{"formula": "Mg2Zn3SSe4", "sg": "Cm", "case": "(010) surface, 8.1 Å film", "xc": "PBEsol", "surface energy σ [J/m^2]": 0.5}
{"formula": "IrPdGe₂(100) slab", "sg": "Pmn2₁, No. 31", "case": "7.3 Å thick layer", "xc": "PBEsol", "surface energy σ [J/m^2]": 1.7}
{"formula": "Sr2Pt2Al3", "sg": "C2/m", "case": "(001) surface, 19.4 Å film", "xc": "BEEF-vdW", "remark": "doubtful: it includes the strain energy of another functional's geometry", "surface energy σ [J/m^2]": 1.0}
{"formula": "CoGa₂(100) slab", "sg": "I4/mmm, No. 139", "case": "4.0 Å thick layer", "xc": "WC", "remark": "doubtful: it includes the strain energy of another functional's geometry", "surface energy σ [J/m^2]": 1.5}
{"formula": "FeCo₅(010) slab", "sg": "Cmmm, No. 65", "case": "21.0 Å thick layer", "xc": "SevenNet-0 (machine-learned potential)", "surface energy σ [J/m^2]": 2.1}
{"formula": "MnGa₃(100) slab", "sg": "P4₂/mnm, No. 136", "case": "6.2 Å thick layer", "xc": "r²SCAN", "remark": "doubtful", "surface energy σ [J/m^2]": 1.3}
{"formula": "Cs₅AuAs₂(11-20) slab", "sg": "R-3m, No. 166", "case": "15.3 Å thick layer", "xc": "PBEsol", "surface energy σ [J/m^2]": 0.3}
{"formula": "NbRu₃Ge₂(101) slab", "sg": "P4/mmm, No. 123", "case": "5.7 Å thick layer", "xc": "PET-OMAD-S (machine-learned potential)", "surface energy σ [J/m^2]": 2.0}
{"formula": "Zn₃Al(11-20) slab", "sg": "R-3m, No. 166", "case": "8.4 Å thick layer", "xc": "r²SCAN", "surface energy σ [J/m^2]": 0.8}
{"formula": "K₂LiScCl₆(100) slab", "sg": "I4/m, No. 87", "case": "3.4 Å thick layer", "xc": "PBEsol", "surface energy σ [J/m^2]": 0.3}
{"formula": "CoCrAs2", "sg": "Pmn21", "case": "(100) surface, 3.5 Å film", "xc": "HSEsol", "remark": "doubtful: it includes the strain energy of another functional's geometry", "surface energy σ [J/m^2]": 1.0}
{"formula": "YZr₂N₃(001) slab", "sg": "I4/mmm, No. 139", "case": "7.0 Å thick layer", "xc": "SevenNet-l3i5 (machine-learned potential)", "surface energy σ [J/m^2]": 1.4}
{"formula": "YRhGe", "sg": "Pnma", "case": "(110) surface, 9.1 Å film", "xc": "MACE-MPA-0 (machine-learned potential)", "remark": "doubtful: the cells may differ in a second way, such as a distortion that only some of them made, so their differences needn't come from the stated change", "surface energy σ [J/m^2]": 1.5}
{"formula": "Rb4SSe", "sg": "R-3m", "case": "(11-20) surface, 11.0 Å film", "xc": "r²SCAN", "surface energy σ [J/m^2]": 0.2}
{"formula": "CaPd₂Sn(10-10) slab", "sg": "P6₃/mmc, No. 194", "case": "3.9 Å thick layer", "xc": "vdW-DF-C09", "remark": "doubtful: it includes the strain energy of another functional's geometry", "surface energy σ [J/m^2]": 1.5}
{"formula": "FeAuSb₄(010) slab", "sg": "P2₁/c, No. 14", "case": "12.8 Å thick layer", "xc": "HSE12", "remark": "doubtful: it includes the strain energy of another functional's geometry", "surface energy σ [J/m^2]": 0.1}
{"formula": "CaNbB4", "sg": "P6/mmm", "case": "(11-20) surface, 7.7 Å film", "xc": "HSE06", "remark": "doubtful: it includes the strain energy of another functional's geometry", "surface energy σ [J/m^2]": 2.6}
{"formula": "Zr₄IrGa(100) slab", "sg": "I422, No. 97", "case": "16.5 Å thick layer", "xc": "r2SCAN+SOC", "surface energy σ [J/m^2]": 2.0}
{"formula": "Sc₅HfZn₆(010) slab", "sg": "Cmmm, No. 65", "case": "14.0 Å thick layer", "xc": "r²SCAN", "surface energy σ [J/m^2]": 1.5}
{"formula": "Ag₄Al₃(11-20) slab", "sg": "R3m, No. 160", "case": "4.4 Å thick layer", "xc": "LDA", "remark": "doubtful: it includes the strain energy of another functional's geometry", "surface energy σ [J/m^2]": 1.4}
{"formula": "TiRu₂Pt₂Al₃(110) slab", "sg": "P4mm, No. 99", "case": "8.7 Å thick layer", "xc": "HSE06", "remark": "doubtful: it includes the strain energy of another functional's geometry", "surface energy σ [J/m^2]": 1.9}
{"formula": "Sc₂IrPt(110) slab", "sg": "P4/mmm, No. 123", "case": "6.8 Å thick layer", "xc": "r2SCAN+SOC", "remark": "doubtful: it includes the strain energy of another functional's geometry", "surface energy σ [J/m^2]": 1.6}
{"formula": "CuPS(010) slab", "sg": "Pnma, No. 62", "case": "3.5 Å thick layer", "xc": "r2SCAN+rVV10", "surface energy σ [J/m^2]": 0.6}
{"formula": "La₂Ir(10-10) slab", "sg": "P-3m1, No. 164", "case": "10.9 Å thick layer", "xc": "r²SCAN", "surface energy σ [J/m^2]": 0.9}